Task: estimate the MVS result for an atomically thin sheet of MnCoSe₂ [P-4m2, tetragonal] (number of layers: 4).
Answer: DOS near E_F (about ±0.2 eV) 0.739 states/eV per atom, spin polarization P close to the Fermi level -15.35 % and highest spin magnetic moment among all atomic sites 3.880 Bohr magnetons

Task: estimate the DFT (PBEsol) result for CaMg2Hg3O6 [C2/m].
Answer: average bond length from Mg to its 6 closest atoms 2.126 Å and average bond length from Ca to its 6 closest atoms 2.325 Å

Q: What does r2SCAN+D3(BJ) give for a neutral vacancy on the Te sublattice in Zr₃SSe₄Te [P3m1, trigonal] (36-atom cell, chemical potentials of the pure elements)?
A: The defect formation enthalpy ΔH_f is 3.05 eV.

Q: What does DD-r2SCANH give for a Na-for-Al substitution (site 1 of 2) in strontium dialuminate (SrAl₄O₇) [C2/c, monoclinic] (1-in-8 replacement)?
A: The theoretical E_gap (HOMO-LUMO) is 5.010 eV, the total magnetic moment per cell is 2 Bohr magnetons and the highest spin magnetic moment among all atomic sites is 0.781 Bohr magnetons.